DFT results

At the TASK level, a Si dangling bond (backed by two N and one O) with P in place of the Si near the interface of SiO2 on Si3N4 (z = 0.7 Å into amorphous Si₃N₄, with z = 0 at interface 2) (remark: one site in one model; one charge is only metastable; the glass itself may hold the carrier; the same calculation in HSE06 missed its lab check) shows an Et − Ev (+1/0), a-Si₃N₄ of -0.04 eV.